First-principles data

crystal; system; theory; remark; net Bader charge of the oxygen atom in the ground state [e]; Bader charge on core-ionised O, counting the hole's positive charge [e]; adsorbate Bader electron gain in the core-hole state (overstates charge transfer)
α-cristobalite SiO2(101) surface with 4.9 single silanol groups per nm²; "O atom (in C6H19AlHfN3O2; bonded to Al and Hf) of the adsorbed product of the step Al-O-H* + Hf(NMe2)4 → Al-O-Hf(NMe2)3* + HNMe2 (earlier: AlMe3 monomer binds at O-H and loses Me as CH4, then H2O replaces the grafted group's Me with OH, releasing CH4 (twice)), coverage 0.61 per nm²"; r2SCAN on r2SCAN+rVV10 geometries; the product may have lower forms; -1.43; -0.81; 0.10